Computed values

r²SCAN gives Cs₃GdV₂O₈ (P3̄m1) a NV (300 K) of 3.2e+20 cm^-3, a splitting between the top valence band and the next same-spin band of 0.00 eV and an absolute energy difference between the majority- and minority-spin VBMs of 0.06 eV.

r²SCAN predicts that CaRhTeO₆ (P3̄1c) has a NV (300 K) of 2.4e+20 cm^-3, a splitting between the top valence band and the next same-spin band of 0.00 eV and an absolute energy difference between the majority- and minority-spin VBMs of 0.21 eV.

r2SCAN+U+rVV10 predicts that CoMn₃O₈ (R3̄m) has a NV (300 K) of 9.9e+20 cm^-3, a splitting between the top valence band and the next same-spin band of 0.13 eV and an absolute energy difference between the majority- and minority-spin VBMs of 0.12 eV.

r2SCAN+rVV10 predicts that Li₂PbNpCl₈ (P1̄) has a NV (300 K) of 8.4e+19 cm^-3, a splitting between the top valence band and the next same-spin band of 0.13 eV and an absolute energy difference between the majority- and minority-spin VBMs of 0.44 eV.

r²SCAN predicts that CoZr2S4 (Cm) has a NV (300 K) of 1.2e+20 cm^-3, a splitting between the top valence band and the next same-spin band of 0.03 eV and an absolute energy difference between the majority- and minority-spin VBMs of 0.20 eV.

r2SCAN+U gives SrMn₃(P₂O₇)₂ (P2₁/c) a NV (300 K) of 5.6e+20 cm^-3, a splitting between the top valence band and the next same-spin band of 0.00 eV and an absolute energy difference between the majority- and minority-spin VBMs of 0.20 eV.

r²SCAN gives Na₂Hg(HF₂)F₄ (Pnnm) a NV (300 K) of 6.6e+20 cm^-3, a splitting between the top valence band and the next same-spin band of 0.00 eV and an absolute energy difference between the majority- and minority-spin VBMs of 0.90 eV.

r2SCAN+U+rVV10 gives Rb₂CoBr₂F₂ (C2/m) a NV (300 K) of 4.4e+20 cm^-3, a splitting between the top valence band and the next same-spin band of 0.42 eV and an absolute energy difference between the majority- and minority-spin VBMs of 0.18 eV.

r2SCAN+U gives KMnPaO5 (C2/c) a NV (300 K) of 4.1e+19 cm^-3, a splitting between the top valence band and the next same-spin band of 0.54 eV and an absolute energy difference between the majority- and minority-spin VBMs of 1.41 eV.

r²SCAN predicts that NaAmIrH₆ (F4̄3m) has a NV (300 K) of 3.8e+21 cm^-3 and a splitting between the top valence band and the next same-spin band of 0.00 eV.

r2SCAN+rVV10 gives Al₂AmSe₄ (Cccm) a NV (300 K) of 6.4e+20 cm^-3, a splitting between the top valence band and the next same-spin band of 0.00 eV and an absolute energy difference between the majority- and minority-spin VBMs of 2.21 eV.

r2SCAN+U predicts that BaFeNpO₅ (C2/c) has a NV (300 K) of 5.8e+20 cm^-3, a splitting between the top valence band and the next same-spin band of 0.00 eV and an absolute energy difference between the majority- and minority-spin VBMs of 0.89 eV.

r²SCAN gives K2NbSi6O15 (P-1) a NV (300 K) of 8.3e+20 cm^-3.

r2SCAN+rVV10 predicts that RbCeSe₄ (P4/nbm) has a NV (300 K) of 2.7e+20 cm^-3, a splitting between the top valence band and the next same-spin band of 0.00 eV and an absolute energy difference between the majority- and minority-spin VBMs of 0.51 eV.

r2SCAN+U gives VP₂O₇ (P2₁) a NV (300 K) of 1.2e+20 cm^-3, a splitting between the top valence band and the next same-spin band of 0.07 eV and an absolute energy difference between the majority- and minority-spin VBMs of 1.09 eV.

r2SCAN+U gives BaCd2CoF8 (P2/m) a NV (300 K) of 9.7e+20 cm^-3, a splitting between the top valence band and the next same-spin band of 0.06 eV and an absolute energy difference between the majority- and minority-spin VBMs of 0.84 eV.

r2SCAN+U predicts that LiMn₂Cr₃O₈ (R3m) has a NV (300 K) of 2.1e+20 cm^-3, a splitting between the top valence band and the next same-spin band of 0.12 eV and an absolute energy difference between the majority- and minority-spin VBMs of 0.28 eV.

r2SCAN+U+rVV10 gives WF₅ (C2/c) a NV (300 K) of 8.2e+20 cm^-3 and a splitting between the top valence band and the next same-spin band of 0.01 eV.

r2SCAN+U predicts that Cs₂UBr₅Cl (I4mm) has a NV (300 K) of 1.8e+20 cm^-3, a splitting between the top valence band and the next same-spin band of 0.01 eV and an absolute energy difference between the majority- and minority-spin VBMs of 0.91 eV.

r2SCAN+U gives CsVMoF₆ (Imma) a NV (300 K) of 5.7e+20 cm^-3 and a splitting between the top valence band and the next same-spin band of 0.15 eV.

r2SCAN+U gives Li₃Ni₄SbO₈ (C2/m) a NV (300 K) of 4e+19 cm^-3, a splitting between the top valence band and the next same-spin band of 0.02 eV and an absolute energy difference between the majority- and minority-spin VBMs of 0.54 eV.

r2SCAN+U predicts that InCrO₃ (R3̄) has a NV (300 K) of 2.6e+20 cm^-3, a splitting between the top valence band and the next same-spin band of 0.13 eV and an absolute energy difference between the majority- and minority-spin VBMs of 1.48 eV.

r²SCAN gives Cs₂ScPu₃O₁₂ (R3̄m) a NV (300 K) of 6.3e+20 cm^-3, a splitting between the top valence band and the next same-spin band of 0.00 eV and an absolute energy difference between the majority- and minority-spin VBMs of 0.75 eV.

r²SCAN predicts that RbCr2PaO8 (C2/m) has a NV (300 K) of 1.4e+20 cm^-3, a splitting between the top valence band and the next same-spin band of 0.12 eV and an absolute energy difference between the majority- and minority-spin VBMs of 2.31 eV.